We ran HSE06 on the boron–vacancy complex (B_Ga–V_Ga) in GaAs (charge 0, spin 3/2, about Cs symmetry, nucleus: As with 3 Ga at 2.46 Å, 3.89 Å from the atom with the most spin, mean of 2 alike) (remark: the ground state is unsure; the isotropic part lacks core polarization; in a test radical the isotropic part was over 25% off the all-electron value) and found that its isotropic hyperfine coupling to arsenic-75 is 158 MHz and its ⁷⁵As anisotropic hyperfine constant b (A∥ = a + 2b) is 38.0 MHz.